crystal; method; ideal work of separation (W_sep) [J/m^2]; shortest distance across the interface [angstrom]; dipole potential step across the interface [eV]
α-Mg3Sb2(01-11)/tin selenide (100) [Pnma] interface, lattice match 2; r²SCAN+rVV10; 0.221; 3.17; -0.147